{"formula": "Tb(HCO₂)₃", "sg": "R3m", "xc": "r²SCAN", "powder SHG coefficient [pm/V]": 1.50, "largest second-harmonic generation d coefficient for all-parallel polarisations [pm/V]": 2.14, "Miller's delta [pm/V]": 0.198}
{"formula": "CuGaGeTe4", "sg": "I-4", "xc": "r²SCAN", "powder SHG coefficient [pm/V]": 280, "largest second-harmonic generation d coefficient for all-parallel polarisations [pm/V]": 383, "Miller's delta [pm/V]": 0.163}